Calculations on the monoclinic ordered GeS0.2Te0.8 (010) surface [Cm] (4.1 Å slab) with PBEsol (remark: doubtful: it includes the strain energy of another functional's geometry) yield a surface energy per unit area of 0.28 J m-2.
With PBE, we obtain for the wurtzite MgO (10-10) surface [P63mc] (11.4 Å slab) (remark: doubtful: it includes the strain energy of another functional's geometry) a surface energy per unit area of 1.43 J m-2. When MgO (Fm-3m) is measured, the mean surface energy is 1.2 J/m² (298 K).
Calculations on the (11-20) surface of Y2CH2 [P-3m1] (3.6 Å film) with PET-OMAD-S (machine-learned potential) yield a surface energy per unit area of 1.35 J m-2.
Calculations on the β-SnTe (001) surface (15.7 Å slab) with r2SCAN yield a surface energy per unit area of 0.21 J m-2.
With PBEsol, we obtain for the (010) surface of YAlGe [Cmcm] (5.2 Å film) a surface energy per unit area of 1.36 J m-2.
With LDA, we obtain for the orthorhombic GaIn2P2As (010) surface [Imm2] (6.1 Å slab) (remark: doubtful: it includes the strain energy of another functional's geometry) a surface energy per unit area of 0.86 J m-2.
Calculations on the (001) surface of Co3NiSi4 [P21] (8.9 Å film) with PBEsol (remark: doubtful: it includes the strain energy of another functional's geometry) yield a surface energy per unit area of 1.73 J m-2.
Calculations on the zinc-blende GaN (110) surface (6.4 Å slab) with PET-OMat-S (machine-learned potential) yield a surface energy per unit area of 1.72 J m-2.
With PBE, we obtain for the Heusler AlAu2Mn (110) surface (9.0 Å slab) a surface energy per unit area of 0.97 J m-2.
Calculations on the trigonal ordered Ga0.75Al0.25As (11-20) surface [P3m1] (10.0 Å slab) with LDA (remark: doubtful: it includes the strain energy of another functional's geometry) yield a surface energy per unit area of 0.77 J m-2.
Calculations on the (100) surface of tetragonal lanthanum rhodium silicide (LaRhSi3) [I4mm] (4.2 Å slab) with r2SCAN yield a surface energy per unit area of 1.31 J m-2.
Calculations on the bcc In (110) surface (15.7 Å slab) with PET-OMat-S (machine-learned potential) yield a surface energy per unit area of 0.26 J m-2. As measured, In (I4/mmm) has a mean surface energy of 0.674 J/m² (high temperature, near melting point).
With PBE, we obtain for the (110) surface of SiCO4 [C2221] (13.3 Å film) (remark: doubtful: it includes the strain energy of another functional's geometry) a surface energy per unit area of 0.33 J m-2.
With PET-OMAD-S (machine-learned potential), we obtain for the orthorhombic intermetallic NaCd (010) surface [Pmmn] (13.1 Å slab) a surface energy per unit area of 0.31 J m-2.
With r2SCAN, we obtain for the stage-1 LiC6 (10-10) surface (14.9 Å slab) (remark: doubtful: it includes the strain energy of another functional's geometry) a surface energy per unit area of 4.06 J m-2.
With LDA, we obtain for the cubic Ag2O (111) surface [Pn-3m] (5.4 Å slab) a surface energy per unit area of 0.75 J m-2.
Calculations on the orthorhombic intermetallic TiCoCu2 (110) surface [Pmmm] (4.3 Å slab) with revPBE (remark: doubtful: it includes the strain energy of another functional's geometry) yield a surface energy per unit area of 1.76 J m-2.
Calculations on the (010) surface of ZrPtSi [Pnma] (3.9 Å film) with PBE yield a surface energy per unit area of 2.10 J m-2.
With PET-OMAD-S (machine-learned potential), we obtain for the (100) surface of Ta2Nb3WC6 [C2/m] (14.1 Å film) a surface energy per unit area of 3.13 J m-2.
Calculations on the orthorhombic ordered Ge0.5Si0.5O2 (100) surface [Pmn21] (8.3 Å slab) with revPBE+D3(BJ) (remark: doubtful: it includes the strain energy of another functional's geometry) yield a surface energy per unit area of 2.52 J m-2.
With PBEsol, we obtain for the orthorhombic intermetallic TiAl2 (001) surface [Cmcm] (9.4 Å slab) a surface energy per unit area of 1.86 J m-2.
With PBE, we obtain for the orthorhombic intermetallic W2Mo (001) surface [Fmmm] (20.2 Å slab) a surface energy per unit area of 3.20 J m-2.
With PET-OMat-S (machine-learned potential), we obtain for the (10-10) surface of RhCo2 [P-3m1] (4.5 Å film) a surface energy per unit area of 2.28 J m-2.
Calculations on the tetragonal LaSbTe (100) surface [P4/nmm] (8.8 Å slab) with PET-OMAD-S (machine-learned potential) yield a surface energy per unit area of 0.57 J m-2.